Calculated properties

ωB97M-V//ωB97X-D3(BJ) predicts that the gas-phase dissociation CO2⁻ → CO + O⁻ (remark: not checked against measurements; the ion is at best metastable) has a dissociation energy at 0 K of 3.45 eV.
ωB97M-V//ωB97X-D3(BJ) predicts that the gas-phase dissociative electron attachment e⁻ + (CH2SiCl2)2 → C2H4Cl3Si2 (SMILES Cl[Si]1C[Si](Cl)(Cl)C1) + Cl⁻ (parent molecule: 1,1,3,3-tetrachloro-1,3-disilacyclobutane) (remark: not checked against measurements) has an Eth (thermochemical, 0 K) of 1.23 eV.
r²SCAN gives Ba substituting for Zn (BaZn) in ZnO (remark: this charge state isn't settled) a closest barium–oxygen distance, charge state 0 of 2.42 Å and an off-centre displacement of the Ba atom at charge 0 of 0.15 Å.
transition-state theory on r2SCAN+rVV10 predicts that the reaction MoCl5 → MoCl4* + Cl* on clean (100)-oriented TiC surface (1.21 nm² periodic slab, gas held at 10 Pa) (remark: this method missed its lab check on sticking probabilities) has an Arrhenius Ea of the reaction from the adsorbed state at 250 °C of 1.05 eV, a log10 of the pre-exponential factor for the reaction from the adsorbed state in s⁻¹ at 250 °C of 13.0, a log10 of the surface reaction rate constant relative to the adsorbed state, k in s⁻¹, T = 250 °C of 2.9, a common logarithm of the rate coefficient for the reverse process (per second) at 250 °C of -0.1 and a log10 of the forward rate per site in s⁻¹ at 250 °C, ignoring the reverse reaction of 2.9.
r2SCAN + Boltzmann transport with a constant mean free path gives D019 Mg3Sn (structure optimized with r2SCAN) (remark: this method missed its lab check; a component's sign depends on the scattering that is assumed; the bands' parts of the mean Hall coefficient nearly cancel, so unequal scattering could change even its sign) a weak-field ordinary Hall coefficient at 295 K with the magnetic field along the a axis of -2.10 ×10⁻¹⁰ m³/C, an ordinary Hall resistivity per unit field ρH/B at 295 K for weak B along c (negative for electron-like conduction) of -0.725 ×10⁻¹⁰ m³/C and a directional mean of the ordinary Hall coefficient for ωcτ ≪ 1 at 295 K (RH < 0 for electrons) of -1.65 ×10⁻¹⁰ m³/C.
RPBE//r2SCAN+rVV10 gives the reaction Cl* + H* → HCl(g) (recombinative desorption) at neighbouring atoms of two dimers in one row (Si-Cl and Si-H) on otherwise H-covered Si(001)-2×1, with one Ga atom just under the site (2.36 nm² cell) (remark: not checked against measurements) a net reaction energy to the desorbed, separated products of 2.05 eV.
HSE06 ΔSCF on r2SCAN+rVV10 geometries gives a Ta atom (bonded to 5 N, and to O of the surface) of intact adsorbed Ta(NMe2)5 on amorphous InGaZnO4 with a surface OH density of 6.9 nm⁻² (θ = 0.86 nm⁻²) (remark: its lab check passed, but had no case like this; one small patch, and a learned potential made the glass; the surface is metastable, as it has a lower form; its calibration, in a metal, may not carry over; at best metastable, as a reacted form is lower; less sure for a transition metal in a compound) a Ta 4f7/2 core-electron binding energy (CEBE) from the adsorbate-free substrate's vacuum level on a scale anchored to one measured line of 29.57 eV.
r2SCAN+rVV10 predicts that SiMe3(OMe) adsorbed on bare α-Al2O3(0001) (undissociated, 0.73 molecules/nm²) (remark: at best metastable, as a reacted form is lower in r2SCAN+rVV10) has a length of the shortest adsorbate-to-surface O-Al bond of 1.88 Å, a largest Δr(Si–O) upon adsorption of 0.078 Å, a largest Δr(C–O) upon adsorption of 0.048 Å and a largest Δr(Si–C) upon adsorption of -0.020 Å.
HSE predicts that a Ga vacancy with added H near the interface of amorphous Al2O3 on amorphous InGaZnO4 (2.2 Å into the amorphous InGaZnO4 from interface 1) (remark: one site in one model; includes a wider rearrangement of the stack; the passivant doesn't stay bonded at the defect; not checked against measurements) has a detachment energy of hydrogen as a free atom, with the charge state staying at 0 of 4.42 eV.
LDA + Kubo-Greenwood on PBEsol geometries predicts that randomly located oxygen interstitial defects (O_i) in Ru2Al3 (I4/mmm, no. 139) (3.0 defects per 100 lattice sites, static lattice, directionally averaged) (remark: not checked against measurements; the extrapolation to zero broadening is over 20% unsure) has a ρ0 of 51.8 micro-ohm cm and a residual resistivity per unit defect concentration of 17 μΩ cm per % of sites.
GGA-PBEsol gives YBi2Cu2O4Se2 (I4/mmm) (r2SCAN structure) a (ρ₀λ)_a, constant mean free path of 31.3 ×10⁻¹⁶ Ω m², a product of bulk resistivity and electron mean free path for current along c, with constant mean free path of 617 ×10⁻¹⁶ Ω m² and a ρλ (constant λ, from direction-averaged σ) of 45.8 ×10⁻¹⁶ Ω m².
PBE0-D3(BJ)//ωB97X-D3(BJ) predicts that the gas-phase dissociative electron attachment e⁻ + Rh(MeCp) → Rh⁻ + MeCp (remark: not checked against measurements; an atom's spin-orbit lowering may be too small) has an Eth (thermochemical, 0 K) of 2.06 eV.
r²SCAN predicts that Au2Al (Pnma, no. 62) (r²SCAN geometry, b < a < c setting) has a G/A (ballistic) across (001) of 0.390 ×10¹⁵ S/m², a G/A (ballistic) across (100) of 0.518 ×10¹⁵ S/m², a G/A (ballistic) across (010) of 0.589 ×10¹⁵ S/m², a G/A (ballistic) across (110) of 0.564 ×10¹⁵ S/m², a G/A (ballistic) across (101) of 0.476 ×10¹⁵ S/m² and a G/A (ballistic) across (011) of 0.567 ×10¹⁵ S/m².
ωB97M-V//ωB97X-D3(BJ) gives LaBr2⁻(g) → LaBr(g) + Br⁻(g) (remark: not checked against measurements; a ground state's spin is unsure; spin-contaminated) a dissociation energy at 0 K of 2.64 eV.
optB88-vdW//rev-vdW-DF2 predicts that the reaction Al(CH3CH(CH2)CH3)2(EtCp)* → Al(CH3CH(CH2)CH3)2* + (EtCp)* on Al/Co-terminated CoAl(110) (remark: the same calculation in rev-vdW-DF2 missed its lab check; the program warned about an electronic state) has an activation energy (Ea) relative to the adsorbed reactant state of 0.45 eV.
B2GP-PLYP-D3(BJ)//ωB97X-D3(BJ) predicts that the gas-phase dissociative electron attachment e⁻ + InCl(NMe2)2 → In(NMe2)2 + Cl⁻ (remark: not checked against measurements) has an Eth (thermochemical, 0 K) of 0.47 eV.
RPBE//rev-vdW-DF2 predicts that the reaction SiH2Cl2* → SiHCl2* + H* on Si-terminated Mo5Si3(110) (remark: the barrier may be too low, as DFT didn't follow the whole path; it probably has a faster way to split) has an activation energy (Ea) relative to the adsorbed reactant state of 0.00 eV and an ETS relative to the gas-phase reactant of -0.47 eV.
r²SCAN predicts that an In atom (bonded to 6 O; to 5 O without the defect; 2.71 Å from the defect) at interstitial H (charge +1; as a hydroxyl; nearest metals In at 2.6 Å, In at 2.6 Å, In at 2.7 Å, In at 3.1 Å and In at 3.3 Å) in a-In–Ga–Zn–O with cation ratio In:Ga:Zn = 3:1:2 (remark: not checked against measurements; a learned potential made the glass; without the cell's charged background, about 0.2 eV higher per unit of positive charge; with the core hole its sign may differ) has a ΔEB(In 1s, initial state) with respect to the pristine-film In average of 0.64 eV and a ΔEB(In 1s, initial state) with respect to the same site in the defect-free cell of 0.18 eV.
B3LYP-D4/C-PCM predicts that the aqueous cleavage of the B-N bond of B(NH2)(OH)-NHB(NH2)2 (a cluster model of boron nitride) by OH⁻ (3 extra explicit H2O, [etchant] = 1 M, associative pathway) (remark: this method missed its lab check) has a Gibbs free energy increase at 25 °C between the two points that define the ωB97M-V barrier of 87.1 kJ/mol.
PBE0-D3(BJ) predicts that the gas-phase reaction CdF → Cd + F has a bond dissociation enthalpy at 298 K of 248.2 kJ/mol and a reaction entropy ΔSr (298 K, 1 bar) of 85 J/(mol K).
HSE06-D3(BJ)//r2SCAN+rVV10 gives the reaction O-H* + HfCp(NMe2)3 → O-Hf(C5H5)(NMe2)2* + HNMe2 (HfCp(NMe2)3 = (cyclopentadienyl)tris(dimethylamido)hafnium) at a full inhibitor layer of (dimethylamino)trimethylsilane (bound by SiMe3(NMe2) + H* → SiC3H9* + C2H7N; 2.5 per nm²), less one molecule per cell, on OH-terminated amorphous HfO2 (6.7 OH nm⁻²) (1.19 nm² periodic slab model) (remark: not checked against measurements; one patch of a glass that a learned potential made) a transition-state level, with the zero of energy at the separated reactants of -0.64 eV, a ΔE‡ (from the adsorbed state) of 0.68 eV, a shift of the transition-state energy by the inhibitor, inhibited less uninhibited surface, each at its best site of 1.11 eV, a ΔEr for forming the adsorbed products from the non-interacting reactants of -0.72 eV and a net reaction energy with reactants and products at infinite separation of -0.90 eV.
transition-state theory on optB88-vdW//r2SCAN+rVV10 gives the reaction aniline → NHPh* + H* (by N-H scission) on clean copper (110) surface (1.08 nm² periodic slab, gas held at 10 Pa) (remark: r2SCAN+rVV10 missed its lab check on sticking probabilities) an Arrhenius Ea of the reaction from the adsorbed state at 250 °C of 1.10 eV, a log10 of the surface reaction rate constant relative to the adsorbed state, k in s⁻¹, T = 250 °C of 2.6, a common logarithm of the rate coefficient for the reverse process (per second) at 250 °C of 4.1 and a log10 of the reactive sticking probability at 250 °C of -4.3.
r2SCAN on PBEsol geometries gives randomly located hydrogen interstitial defects (H_i) in Ir (Fm-3m, no. 225) (2.9 for every 100 atomic sites of the perfect crystal) an approximate relative contribution of iridium to the PDOS at EF of 100 % and an approximate relative contribution of hydrogen to the PDOS at EF of 0.0 %.
LDA predicts that tetragonal (P42/nmc) HfO2 with Gd on 6.25% of the cation sites and compensating vacancies on 1.56% of the O sites (clamped to the polar phase's (111) plane at +1% biaxial strain, in its own lowest orientation, one quasi-random Hf30Gd2O63 cell) (remark: the same calculation in r2SCAN+rVV10 missed its lab check; the tetragonal cell is distorted, and is tetragonal only on average) has an average low-frequency dielectric constant at constant strain of 30.7, a clamped static out-of-plane κ for a fourfold axis about 55° to the film normal of 26.4, a smallest principal component of the clamped static dielectric tensor of 20.5, an intermediate principal clamped static permittivity ε^S of 31.1 and a largest principal static εr at constant strain of 40.4.